Computed values

PET-OMat-S (machine-learned potential) run on CsRbK4I6 in C2/m finished: bulk modulus = 10 GPa